DFT results

With r²SCAN, we obtain for RuMnIr<sub>6</sub> (space group #123) a D(E) averaged from about 0.4 eV below to about 0.4 eV above E<sub>F</sub> of 0.821 states/eV per atom and a maximum spin magnetic moment on a single atom of 3.384 μB.

Calculations on MgLa<sub>2</sub>SiO<sub>6</sub> (space group #148) with HSE06 yield a m<sub>e</sub>* of 0.70 m₀.

With r2SCAN+SOC, we obtain for fluorite-type PtSn2 (space group Fm-3m) (+0.75% biaxial strain in the (111) plane) a D(E) averaged from about 0.2 eV below to about 0.2 eV above E<sub>F</sub> of 0.320 states/eV per atom, an average Fermi velocity of 8.512 10⁵ m/s, a strain energy of 1.003 meV per atom and a mean biaxial stress (tension positive) of 0.964 GPa.

Calculations on Ge<sub>10</sub>SiC (space group #8) (under 2 GPa pressure) with PET-OMAD-S (machine-learned potential) yield an atomic volume of 19.9 Å3/atom.